Formula; Symmetry; System; Functional; Remark; Result
Ca6Se3O2; C2/m, No. 12; ε_biax = +1% in the (001) plane; hybrid DFT (HSE06); -; theoretical minimum direct band gap 1.117 eV
ruthenium lead phosphide (RuPb4P4); P1, No. 1; -; DFT (r2SCAN); -; softest optical mode frequency at q = 0 (negative if unstable) 54.63 cm^-1
MgCd3STe3; Pm, No. 6; -; DFT (LDA); doubtful: it includes the strain energy of another functional's geometry; ΔEf -0.53 eV per atom
Sb4Te4SeS; P2/m; -; r2SCAN+rVV10; doubtful: the gap is so narrow that the bands may be inverted; CBM effective mass 0.08 m_0
Sc4Se3SCl4; Fmm2, No. 42; -; r2SCAN+D3(BJ); -; theoretical minimum direct band gap 1.871 eV
lithium barium antimonide (LiBaSb); P-6m2, No. 187; -; WC; -; harmonic mean of the directional hole effective masses 0.147 m_0
intermetallic CaPdAu4; F-43m, No. 216; -; HISS; -; softest optical mode frequency at q = 0 (negative if unstable) 40.46 cm^-1
Hf2TiRh3Ni2B; Amm2, No. 38; -; DFT (r2SCAN); -; average bond length from Ti to its 13 closest atoms 2.764 Å
SiRu2O6; P-31m, No. 162; -; HSEsol; -; average volume per atom 8.8 Å^3/atom
cesium gold zinc telluride (CsAuZnTe2); Cmme, No. 67; -; WC; -; theoretical band-gap energy 1.30 eV
intermetallic MoNiGa; I4mm, No. 107; -; DFT (r2SCAN); -; softest optical mode frequency at q = 0 (negative if unstable) 155.8 cm^-1
ZnAl4As4Se; R3m, No. 160; -; GW (G0W0 from r2SCAN); -; theoretical minimum direct band gap 2.741 eV